Calculated properties

| Compound | Symmetry | Case | Method | Remark | Surface energy referenced to the bulk and molecular H2 [J/m²] |
|---|---|---|---|---|---|
| 4H-SiC(10-10) | - | 10.7-Å-thick slab passivated with hydrogen | PBE+D3 | doubtful: it includes the strain energy of another functional's geometry | 0.054 |
| wurtzite SiGe(10-10) | No. 186 | 16.9-Å-thick slab passivated with hydrogen | optB88-vdW | doubtful: it includes the strain energy of another functional's geometry | 0.377 |
| alpha-Ge(110) | - | 8.0-Å-thick slab passivated with hydrogen | GGA-PBEsol | - | 0.372 |